Calculated properties

Crystal  Case  Functional  Remark  Result
dried amorphous SiO2, with strained, exposed Si and 1.4 free OH per nm²  reaction O-H* + HfCl4 → O-HfCl3* + HCl, 1.45 nm² cell  r²SCAN+rVV10  this method missed its lab check on barriers; a lower path may exist; one patch of a glass that a learned potential made; the slab has a lower form  activation barrier (from the adsorbed state) 0.90 eV; transition-state energy (relative to the separated reactants) -0.32 eV
the gas-phase dissociative electron attachment e⁻ + SiHF2I → SiHFI + F⁻  -  ωB97M-V//ωB97X-D3(BJ)  not checked against measurements  thermochemical threshold energy at 0 K 3.35 eV